DFT results

At the r2SCAN level, a neutral C vacancy defect in CoCa3C4 (space group C2/m, no. 12) (C-rich growth conditions) shows a defect formation energy of 1.56 eV. At the r2SCAN level, a neutral N vacancy defect in Zr3AlN2 (space group P6_3/mmc, no. 194) (N-rich growth conditions) shows a defect formation energy of 3.95 eV. At the r2SCAN+D4 level, a neutral Se vacancy defect in orthorhombic BiSbSe3 (space group Pnma, no. 62) (Se-rich growth conditions) shows a defect formation energy of 1.70 eV. According to r2SCAN+rVV10, a neutral Pb vacancy defect in PbCaSe2 (space group R-3m, no. 166) (Pb-rich growth conditions) has a defect formation energy of 2.34 eV. According to r2SCAN, a neutral Zn vacancy defect in ordered Cd0.125Zn0.875S (space group F-43m, no. 216) (Zn-rich growth conditions) has a defect formation energy of 4.59 eV. At the r2SCAN level, a neutral O vacancy defect in ordered Ba0.5Sr0.5TiO3 (space group I4mm, no. 107) (O-rich growth conditions) shows a defect formation energy of 5.21 eV. At the r2SCAN level, a neutral Cu vacancy defect in wurtzite-stannite copper cadmium germanium sulfide (space group Pmn2_1, no. 31) (Cu-rich growth conditions) shows a defect formation energy of 0.57 eV. According to r2SCAN, a neutral S vacancy in Ge5Se4S (space group C2/m) (S-rich) has a defect formation energy of 2.37 eV. At the r2SCAN level, a neutral Co vacancy defect in Co2FeMn (space group P4/mmm, no. 123) (Co-rich growth conditions) shows a defect formation energy of 2.59 eV. According to r2SCAN+rVV10, a neutral Cd vacancy in Mg2CdZnTe4 (space group I-42m) (Cd-rich) has a defect formation energy of 3.28 eV. At the r2SCANh level, a neutral Te vacancy in CdZnTe2 (space group I-42d) (Te-rich) shows a defect formation energy of 3.02 eV. At the r2SCAN+rVV10 level, a neutral Sn vacancy defect in Sn2Ag6Ba (space group P4/mmm, no. 123) (Sn-rich growth conditions) shows a defect formation energy of 1.49 eV. According to HSE06+D3, a neutral Se vacancy in BiInSe3 (space group R3m) (Se-rich) has a defect formation energy of 1.93 eV. According to HSE06, a neutral O vacancy defect in ZrSrGeO5 (space group C2/c, no. 15) (O-rich growth conditions) has a defect formation energy of 4.14 eV. According to r2SCAN+rVV10, a neutral Se vacancy defect in SnAg2Te2Se (space group Cmc2_1, no. 36) (Se-rich growth conditions) has a defect formation energy of 1.43 eV. According to r2SCAN+U, a neutral O vacancy defect in manganese(II) antimonate (MnSb2O6) (space group P321, no. 150) (O-rich growth conditions) has a defect formation energy of 3.69 eV.